compound; system; method; remark; (+4/+2) charge transition level above the VBM of amorphous HfO2 [eV]
near-interfacial V_O defect containing 2 added H atoms, a-HfO2 on a-SiO2; 0.8 Å from interface 1 on the amorphous SiO2 side; HISS; "one site in one model; the passivant doesn't stay bonded at the defect; an unsure charge correction; the same calculation in HSE06 missed its lab check"; 2.37